Relaxed structures from a DFT study of the aqueous oxidation of the Ge-H bond of GeF3-H by peracetic acid; 3 further explicit waters, multistep oxidation

They can include metastable forms and fragments. Learned potentials proposed many of the starting structures.

An intermediate (2 C, 3 F, 1 Ge, 11 H and 6 O atoms, singlet), relaxed in B3LYP-D4 in a continuum of water:
23
pbc="F F F"
F -2.206 1.896 -1.361
Ge -0.443 1.364 -1.225
F 1.266 0.598 -0.991
F -0.093 2.628 0.055
H -0.012 2.047 -2.522
O -1.029 0.235 0.293
O -1.376 -1.097 -0.082
C -1.315 -1.314 -1.381
C -1.69 -2.686 -1.801
O -0.965 -0.409 -2.152
O 2.515 -0.778 0.91
O 0.926 2.513 2.568
O 0.57 -0.006 2.355
H 0.777 0.986 2.55
H -2.552 -2.612 -2.481
H -1.938 -3.313 -0.937
H -0.847 -3.116 -2.362
H 2.132 -0.348 0.108
H 2.522 -1.73 0.721
H 0.617 2.698 1.653
H 1.856 2.79 2.591
H 1.403 -0.386 1.875
H -0.117 0.04 1.614

An intermediate (2 C, 3 F, 1 Ge, 11 H and 6 O atoms, singlet), relaxed in B3LYP-D4 in a continuum of water:
23
pbc="F F F"
F -1.461 -2.036 -0.803
Ge 0.358 -1.711 -0.951
F 0.007 0.007 -1.378
F 0.425 -2.144 -2.718
H 0.865 -3.027 -0.375
O -2.894 -0.4 0.668
O -2.844 0.818 -0.078
C -1.866 1.657 0.33
C -1.922 2.945 -0.429
O -1.061 1.377 1.197
O 0.278 -1.012 1.032
O 2.937 -0.708 1.549
O 2.374 -1.088 -1.062
H -2.376 -1.025 0.089
H -2.009 3.768 0.295
H -0.97 3.062 -0.968
H -2.76 2.973 -1.136
H 1.18 -0.858 1.409
H -0.23 -0.171 1.152
H 3.293 0.143 1.853
H 3.426 -1.387 2.043
H 2.491 -0.26 -1.559
H 2.759 -0.924 -0.159

An intermediate (2 C, 3 F, 1 Ge, 11 H and 6 O atoms, singlet), relaxed in B3LYP-D4 in a continuum of water:
23
pbc="F F F"
F -2.067 -0.11 -3.431
Ge -1.386 0.668 -1.934
F -3.004 1.176 -1.431
F -0.977 -0.933 -1.263
H -0.345 1.54 -2.607
O 1.295 -0.477 2.044
O 2.121 -1.042 1.022
C 2.321 -0.214 -0.024
C 3.241 -0.835 -1.028
O 1.807 0.884 -0.121
O -0.829 1.464 -0.134
O -1.019 -1.547 1.481
O -2.403 0.824 1.939
H -2.26 1.312 2.766
H 2.675 -0.977 -1.961
H 4.061 -0.129 -1.23
H 3.642 -1.796 -0.684
H 0.115 1.262 0.082
H -1.393 1.239 0.661
H -1.025 -1.49 0.506
H 0.398 -0.918 1.85
H -1.618 -0.817 1.753
H -3.35 0.915 1.744
